Computed values

With PBEsol, we obtain for a Sc₃ZnN(101̄0) slab [R3̄c] (thickness t = 5.3 Å) a specific surface energy of 1.82 J m-2.
Calculations on Cs₂MgBr₃Cl [Immm] with HSE06 yield a Hill shear modulus of 7.61 GPa, a VRH-averaged elastic modulus E of 19.72 GPa, an alloy formation enthalpy from the I4/mmm parent compounds Cs₂MgCl₄ and Cs₂MgBr₄ of -3.543 meV atom⁻¹, a VRH Poisson's ratio of 0.296, a polycrystalline longitudinal sound velocity of 2.651 km s⁻¹ and a transverse wave speed cT in a polycrystalline solid of 1.427 km s⁻¹.